DFT results

Calculations on C3HSe (space group P-1) with r²SCAN+D4 yield a calculated min. direct gap of 0.38 eV.
Calculations on Li2AuAlAs2 (space group Ibam) with r²SCAN+rVV10 yield a cell volume per atom of 18 Å^3/atom.
With PBEsol, we obtain for Mg$_3$AuAl$_2$ (space group #51) (wavelength: 250, thickness: 10) a minimum plasma energy over polarizations of 5.87 eV, an ω$_p$,mid/ω$_p$,max (principal values) of 0.99, a power reflection coefficient at 250 nm of 75 %, a plasmonic quality factor −ε$_1$/ε$_2$ at 250 nm of 2.45, a L* of 93 and an a* (CIE 1976 L*a*b*) of 0.00.
With r²SCAN with independent particles and HSE06's gap, where absorption reaches 1 per μm, we obtain for γ-silicon nitride (space group #227) (gap: HSE06, wavelength: 589, thickness: 500) (remark: 1.14 eV above the gap) a threshold energy hν for an absorption coefficient of 1 per micron of 5.89 eV.